LAK on r²SCAN geometries run on low-density amorphous InGaZnO4 (4.75 g/cm³), O atom (bonded to 1 Ga and 2 Zn; 2.92 Å from the defect) at interstitial H (charge +1; as a hydroxyl; nearest metals Ga at 2.2 Å, Zn at 2.3 Å, Zn at 2.4 Å, In at 3.1 Å and Ga at 3.1 Å) (remark: such values missed their lab check; a learned potential made the glass; includes a lasting rearrangement of the glass) finished: ¹⁷O quadrupolar coupling constant C_Q = 4.90 MHz
r²SCAN with semicore states run on amorphous InGaZnO_x (In/Ga/Zn molar ratio 3/1/1), O atom (bonded to 3 In and 1 Zn at 2.06 to 2.29 Å), pristine structure from quench run 2 (remark: such values missed their lab check; a learned potential made the glass) finished: ¹⁷O quadrupolar coupling constant C_Q = 3.07 MHz
r²SCAN-D4//rev-vdW-DF2 run on solid Sn(S2CNEt2)2(Me)2, crystal of discrete molecules packed in C2/c, 6 f.u. in the primitive cell (remark: the same calculation in rev-vdW-DF2 missed its lab check on differences between like compounds; melting and decomposition are ignored; this method overstates metal-organics' vapor pressures, on average over tenfold) finished: log10 vapour pressure (Pa) at 25 °C = -4.1, log10 vapour pressure (Pa) at 150 °C = 2.4, log10 vapour pressure (Pa) at 200 °C = 4.1, log10 vapour pressure (Pa) at 250 °C = 5.4, sublimation point at 1 Torr = 415 K
PBEsol on HSE06 geometries run on monoclinic HfO2, B at the Hf position, charge +1, spin 1, about C1 symmetry, nucleus: O with 3 Hf at 2.11 to 2.24 Å and 1 O at 2.19 Å, 3.84 Å from the atom with the most spin (remark: a lower, rearranged state exists) finished: a_iso(¹⁷O) = -10.6 MHz, anisotropic ¹⁷O hyperfine coupling constant b (A∥ = a + 2b) = -41.1 MHz, ¹⁷O nuclear quadrupole coupling e²Qq/h = -7.84 MHz, spin density integrated over the atom's Voronoi cell = 0.543 electrons
RPBE//rev-vdW-DF2 run on Ir(MeCp)(cod) adsorbed on Ir(111) precovered with 1.2 (MeCp) per nm², 1.61 nm² cell, cod: 1,5-cyclooctadiene (remark: the same calculation in rev-vdW-DF2 missed its lab check on clean surfaces) finished: ΔE_ads (negative for stable adsorption) = 0.57 eV
LAK on r²SCAN geometries run on amorphous ternary oxide containing gallium and zinc in a mole ratio of 1 to 1, O atom (bonded to 1 Ga and 3 Zn; 3.53 Å from the defect) at interstitial H (charge -1; as a hydroxyl; nearest metals Ga at 2.4 Å, Zn at 2.4 Å, Zn at 2.7 Å, Zn at 3.1 Å and Zn at 3.2 Å) (remark: such values missed their lab check; a learned potential made the glass; metals trap two of the electrons, and in HSE06 such forms are almost never as stable as charge +1; includes a lasting rearrangement of the glass) finished: ¹⁷O quadrupolar coupling constant C_Q = 4.06 MHz
HSE run on yttrium aluminum garnet (Al5Y3O12), Hf at the Y position finished: minimum Hf–O interatomic distance in charge state +1 = 2.19 angstrom, off-centre displacement of the Hf atom at charge +1 = 0.00 angstrom, minimum Hf–O interatomic distance in charge state 0 = 2.25 angstrom, off-centre displacement of the Hf atom at charge 0 = 0.00 angstrom
harmonic transition-state theory on rev-vdW-DF2 run on H-transfer step from adsorbed CHCHCCH2O to the Ru(10-11) surface, CHCHCCH2O* → CCHCCH2O* + H* (remark: this method missed its lab check on barriers) finished: base-10 logarithm of the forward reaction rate constant in s⁻¹ at 200 °C = 6.8, base-10 logarithm of the forward reaction rate constant in s⁻¹ at 300 °C = 8.0, base-10 logarithm of the forward reaction rate constant in s⁻¹ at 400 °C = 8.8, lg(k_rev/s⁻¹) at 300 °C, site-normalised, unit coverages = 5.8